CeHf₃O₈ (P1̄, No. 2) / DFT-HSE06 / magnetization M 0.00 μB per atom
Ca₄Dy₂NiAl₂O₁₁ (Immm, No. 71) / DFT-r2SCAN (remark: 4f moments left out) / magnetization M 0.00 μB per atom
ordered NdDyBiO₄Br₀.₅Cl₀.₅ (P4mm, No. 99) / DFT-r2SCAN (remark: 4f moments left out) / magnetization M 0.00 μB per atom
Nb₄MoGaAl₂ (I4/mcm, No. 140) / DFT-r2SCAN / magnetization M 0.00 μB per atom
EuTa2O6 (Pnma) / DFT-r2SCAN / magnetization M 0.00 μB per atom
Y₃HfInAlSi₄ (Pm, No. 6) / revTPSS / magnetization M 0.00 μB per atom
(OF₂)(PF₅) (P1, No. 1) / r2SCAN+rVV10 / magnetization M 0.00 μB per atom
Cu₃NiSiS₅ (P1, No. 1) / DFT-r2SCAN / magnetization M 0.00 μB per atom
ordered Ta₀.₅Nb₀.₅ (Pm3̄m, No. 221) / DFT-r2SCAN / magnetization M 0.00 μB per atom
Li₇I₈ (C2, No. 5) / r2SCAN+D4 / magnetization M 0.00 μB per atom
RbHg₂AlTe₄ (P3₁21, No. 152) / DFT-r2SCAN / magnetization M 0.00 μB per atom
InAsS (Pnma, No. 62) / r2SCAN+rVV10 / magnetization M 0.00 μB per atom
ordered GeSe₀.₂₅S₀.₇₅ (P1̄, No. 2) / r2SCAN+D4 / magnetization M 0.00 μB per atom
Zn₂W₃O₈ (P6₃mc, No. 186) / DFT-HSE06 / magnetization M 0.00 μB per atom
K₃Tc₄O₁₂ (P23, No. 195) / r2SCAN+rVV10 (remark: the magnetic order is undecided) / magnetization M 0.08 μB per atom
ScAlO3 (P63mc) / DFT-r2SCAN / magnetization M 0.00 μB per atom
Cs2Hg2CdTe3S (C2/m) / DFT-r2SCAN / magnetization M 0.00 μB per atom
GaGe₂Si₄As (Pmm2, No. 25) / DFT-r2SCAN / magnetization M 0.00 μB per atom
Si₂₆BC₂₄N (Pm, No. 6) / DFT-r2SCAN / magnetization M 0.00 μB per atom
BaSr₂O₂(O₂) (I4/mmm, No. 139) / DFT-HSE06 / magnetization M 0.00 μB per atom
ordered PbTe₀.₅S₀.₅ (Pmn2₁, No. 31) / DFT-r2SCAN / magnetization M 0.00 μB per atom
BaW₆Br₃Cl₁₁ (R3, No. 146) / DFT-r2SCAN / magnetization M 0.00 μB per atom
AsP7 (Pm) / DFT-HSE06 / magnetization M 0.00 μB per atom
RaHfSe₃ (C2/m, No. 12) / r2SCAN+rVV10 / magnetization M 0.00 μB per atom